When Sb substitutional at the Mo site of freestanding single-layer 2H-MoS$_2$ is calculated with r²SCAN+rVV10 (remark: not checked against measurements), the formation energy when neutral (from solid Sb and bcc Mo) is 5.78 eV.

When Ru substitutional at the Mo site of freestanding single-layer 2H-MoSe$_2$ is calculated with rev-vdW-DF2 (remark: a lower bound, as the guest's own compounds aren't counted; not checked against measurements), the formation energy when neutral (Mo-rich, with Ru from hcp Ru) is 2.26 eV and the formation energy when neutral (Se-rich, with Ru from hcp Ru) is 0.41 eV.

When Rh on W's site in free-standing monolayer 2H-WSe2 is calculated with rev-vdW-DF2 (remark: a lower bound, as the guest's own compounds aren't counted; not checked against measurements), the formation energy when neutral (W-rich, with Rh from fcc Rh) is 2.78 eV and the formation energy when neutral (Se-rich, with Rh from fcc Rh) is 1.30 eV.

We ran rev-vdW-DF2 on Cu substitutional at the W site of freestanding single-layer 2H-WS$_2$ (remark: a lower bound, as the guest's own compounds aren't counted; not checked against measurements) and found that its formation energy when neutral (W-rich, with Cu from fcc Cu) is 5.60 eV and its formation energy when neutral (S-rich, with Cu from fcc Cu) is 3.11 eV.

We ran r²SCAN+rVV10 on Mg_In in free-standing monolayer InSe (remark: not checked against measurements) and found that its formation energy when neutral (from hcp Mg and solid In) is 0.00 eV.

We ran rev-vdW-DF2 on substitutional Ga on the B site (Ga_B) in freestanding monolayer h-BN (remark: depends on the cell's size; not checked against measurements) and found that its formation energy when neutral (from solid Ga and α-B) is 4.25 eV.

We ran HSE06 on isolated H adatom on an unsupported GaS monolayer (remark: the same atoms are lower as another defect; not checked against measurements) and found that its formation energy when neutral (from H2 gas) is 1.92 eV.

We ran rev-vdW-DF2 on an adatom of Sb on free-standing monolayer 2H-MoTe2 (remark: not checked against measurements) and found that its formation energy when neutral (from solid Sb) is 2.35 eV.

When C_O in free-standing monolayer BiOCl is calculated with r²SCAN+rVV10 (remark: not checked against measurements), the formation energy when neutral (from graphite and O2 gas) is 7.90 eV.